AlMo2Nb2C3 [P6_3/mmc, no. 194] was studied in DFT (PBEsol), where its compression modulus equals 239 GPa. Within MACE-MPA-0 (machine-learned potential), Ni2PtPdHf4Si4 [Pm, no. 6] is found to have a compression modulus of 160 GPa. Ba4SeSTe2 [Pmm2, no. 25] was studied in r2SCAN meta-GGA, where its compression modulus equals 35 GPa. Within PET-OMAD-S (machine-learned potential), Hf4Zr4CN [C2/m] is found to have a compression modulus of 112 GPa. Within SevenNet-l3i5+D3(BJ) (machine-learned potential), TiHfSe4 [Pc, no. 7] is found to have a compression modulus of 73 GPa. Within EAM (force field), Al5Fe2Ti [I4/mmm, no. 139] is found to have a compression modulus of 85 GPa. Within DFT (PBEsol), AlCuAuMn [F-43m, no. 216] is found to have a compression modulus of 144 GPa. Al4GaP4As [Cm, no. 8] was studied in PET-OMat-S (machine-learned potential), where its compression modulus equals 78 GPa. Within DFT (PBEsol), CuHf6As2 [P-62m, no. 189] is found to have a compression modulus of 143 GPa. Within DFT (PBEsol), SnGe3Si9C [Cm, no. 8] is found to have a compression modulus of 87 GPa. Within DFT (PBEsol), HfV2P [Cmcm] is found to have a compression modulus of 189 GPa. In4Rh2IrBa [R-3m, no. 166] was studied in PET-OMat-S (machine-learned potential), where its compression modulus equals 64 GPa. Within DFT (PBEsol), AlPtLaSi2 [I4mm, no. 107] is found to have a compression modulus of 117 GPa. Within MACE-MPA-0 (machine-learned potential), Al3ZnY4 [P4/mmm, no. 123] is found to have a compression modulus of 62 GPa. Within DFT (PBEsol), Ni3Pt2Co [P-3m1, no. 164] is found to have a compression modulus of 243 GPa. Within HSE06 hybrid DFT, Cu4Mg4ScCa [P-1, no. 2] is found to have a compression modulus of 51 GPa.